DFT results

compound  symmetry  system  theory  remark  result  measured
orthorhombic Ga₂Al₂P₃As  Amm2  -  r²SCAN  -  shear modulus (VRH average) 51.43 GPa; E_Hill 128.7 GPa; Voigt-Reuss-Hill Poisson ratio ν_VRH 0.252; empirically estimated Vickers hardness 7.765 GPa; vL (polycrystal) 6.609 km s⁻¹; polycrystalline transverse sound velocity 3.808 km s⁻¹  -
hcp cobalt  P6₃/mmc  (101̄0) facet, d_slab = 10.8 Å  GGA-PBE  -  specific surface energy 2.28 J/m2  Co (β (HCP), P63/mmc): mean surface energy 2.1 J/m²
trigonal ordered Si₀.₅Ge₀.₃₇₅Sn₀.₁₂₅  P3m1  Ge_Si[0] (next to 4 Ge), cell size N_atoms = 32  GGA-PBEsol  -  average outward relaxation of the first-neighbor shell around the defect 0.036 Å; maximum displacement of a host atom from its unrelaxed position 0.046 Å  -
Li2TaNbO6  R3  -  RPBE  -  calculated largest gap near EF 3.653 eV; calculated energy gap between occupied and unoccupied states 3.653 eV  -
ilmenite-type magnesium metastannate  -  (112̄0) facet, d_slab = 10.6 Å  HSE  -  ionisation energy 7.91 eV  -
orthorhombic Sn₄SrBa₃O₁₂  Pmm2  -  SevenNet-l3i5 (machine-learned potential)  -  mean atomic volume 14.5 Å^3/atom  -
trigonal Al₆As₅P  P31m  (101̄0) facet, d_slab = 18.1 Å  r²SCAN+D3(BJ)-ATM  -  conduction band minimum below the vacuum level 3.71 eV  -
tetragonal SnCuO₂  P4mm  -  PBEsol+U  -  density of states within about 0.2 eV of the Fermi energy 0.441 states/eV per atom; mean carrier speed at the Fermi energy 3.237 10⁵ m/s  -
LaLu3Zr4O14  R-3m  -  SevenNet-l3i5 (machine-learned potential)  doubtful: the cell and its end members may not have kept one structure  alloy formation enthalpy from the Fd3̄m parent compounds La₂Zr₂O₇ and Lu₂Zr₂O₇ 8.346 meV atom⁻¹  -
WMoTe4  P-6m2  I substituting for Te (next to 3 Mo), 1 in 16  SevenNet-l3i5 (machine-learned potential)  doubtful: it includes the strain energy of another functional's geometry  substitution energy 0.33 eV  -
tetragonal ditantalum silicide (Ta₂Si)  I4/mcm  -  GGA-PBE  -  unit-cell edge length a 6.193 Å; c lattice constant 5.083 Å; volumetric mass density 13.29 g/cm3; average nearest-neighbour interatomic distance 2.609 Å; min. internuclear distance 2.542 Å  a = 6.157 Å (tetragonal), density 13.54 g/cm³ (X-ray)
Be2YN2Br  P-6m2  (11-20) surface, 6.3 Å film  GGA-PBE  doubtful: the cells may differ in a second way, such as a distortion that only some of them made, so their differences needn't come from the stated change  ionisation energy 3.64 eV  -